First-principles data

| Formula | System | Method | Remark | Binding energy Eb of the carbon 1s level with respect to the vacuum level of the surface without adsorbates (calibrated to one measured line) [eV] |
|---|---|---|---|---|
| a-Al2O3 functionalized with OH at 7.2 groups/nm² | C atom (bonded to H, 2 C and Co; one of 5 alike) of intact adsorbed CoCp(CO)2, θ = 0.90 nm⁻² | r2SCAN ΔSCF on r2SCAN+rVV10 geometries | its lab check passed, but had no case like this; one small patch, and a learned potential made the glass; the surface is metastable, as it has a lower form | 290.80 |